| compound | symmetry | functional | result |
|---|---|---|---|
| TiAsO$_4$ | Cm | r2SCAN with spin–orbit coupling | spin-orbit-induced spin splitting in the valence band 0.00 meV; spin splitting of the conduction band 3 meV |
| stillwellite-type LaSiBO$_5$ | P3$_1$ | r2SCAN with spin–orbit coupling | spin-orbit-induced spin splitting in the valence band 0.00 meV; spin splitting of the conduction band 17 meV; coefficient α of the linear-in-k spin splitting in the conduction band 0.07 eV Å |